First-principles data

C2H4(ad) → 2 CH2(ad) on RuSi(110) (CsCl type, Ru/Si-terminated)
functional: harmonic transition-state theory on r2SCAN+rVV10//rev-vdW-DF2
remark: the same calculation in rev-vdW-DF2 missed its lab check on barriers
log10 of the forward rate coefficient in s⁻¹ at 200 °C: -9.2
log10 of the forward rate coefficient in s⁻¹ at 300 °C: -5.4
log10 of the forward rate coefficient in s⁻¹ at 400 °C: -2.7
log10 kb (s⁻¹ per site, unit coverages) at 300 °C: 3.1
log10 of the reactive sticking coefficient at 300 °C: -12.8